r2SCAN+SOC run on Ta4V2Si5 in C2/c, #15, Ge replacing Si (next to 3 Si, 5 Ta and 2 V), 1 in 20 (remark: doubtful: it includes the strain energy of another functional's geometry) finished: substitution energy E_sub = 0.58 eV